DFT results

CoTi7 (space group Pm-3) by hybrid DFT (HSE06) -> near-Fermi-level density of states (DOS, window half-width ≈ 0.2 eV) 1.010 states/eV per atom
Mo5Nb2 (space group C2/m) by DFT (r2SCAN) -> near-Fermi-level density of states (DOS, window half-width ≈ 0.2 eV) 0.511 states/eV per atom, Voigt–Reuss–Hill shear modulus 105.3 GPa, modulus of elasticity (Hill average) 276.3 GPa, νH 0.311, vL (polycrystal) 6.290 km/s, shear sound speed (polycrystalline) 3.292 km/s
C3Zr2 (space group Cmcm) by DFT (LDA) -> near-Fermi-level density of states (DOS, window half-width ≈ 0.2 eV) 0.181 states/eV per atom
AgHfMgNb (space group P4mm) by vdW-DF-C09 -> near-Fermi-level density of states (DOS, window half-width ≈ 0.2 eV) 0.726 states/eV per atom, Fermi-surface average of vF 3.626 10⁵ m/s
Fe2Ni5Pt (space group Cmmm) by DFT (LDA) -> near-Fermi-level density of states (DOS, window half-width ≈ 0.2 eV) 1.061 states/eV per atom, spin polarization around the Fermi energy -64.04 %, largest on-site spin moment 2.829 μB
GdInNi4 (space group F-43m) by DFT (r2SCAN) -> near-Fermi-level density of states (DOS, window half-width ≈ 0.2 eV) 0.654 states/eV per atom, spin polarization around the Fermi energy 15.40 %, largest on-site spin moment 6.830 μB
Sc2HfIn (space group P4/mmm) by LAK -> near-Fermi-level density of states (DOS, window half-width ≈ 0.2 eV) 0.928 states/eV per atom, Fermi-surface average of vF 3.381 10⁵ m/s
Sc2CrAg (space group P4/mmm) by DFT-PBEsol -> near-Fermi-level density of states (DOS, window half-width ≈ 0.2 eV) 0.905 states/eV per atom, Fermi-surface average of vF 2.807 10⁵ m/s, spin polarization around the Fermi energy -43.64 %, largest on-site spin moment 2.103 μB
Ca2Cu4Ge3Sc (space group P-4m2) by SCAN+rVV10 -> near-Fermi-level density of states (DOS, window half-width ≈ 0.2 eV) 0.395 states/eV per atom
CuIrMoW (space group Pmm2), under uniaxial strain of +2% in the [010] direction by DFT (LDA) -> near-Fermi-level density of states (DOS, window half-width ≈ 0.2 eV) 0.692 states/eV per atom, Fermi-surface average of vF 4.024 10⁵ m/s
Cr2Ga2Y (space group I4/mmm) by DFT-PBEsol -> near-Fermi-level density of states (DOS, window half-width ≈ 0.2 eV) 0.619 states/eV per atom, largest on-site spin moment 2.243 μB
Hf2Zr2Al3 (space group P6/mmm), -1% biaxial strain in the (0001) plane by N12 -> near-Fermi-level density of states (DOS, window half-width ≈ 0.2 eV) 0.520 states/eV per atom, strain energy 3.465 meV atom⁻¹, avg. in-plane stress (+ = tension) -2.638 GPa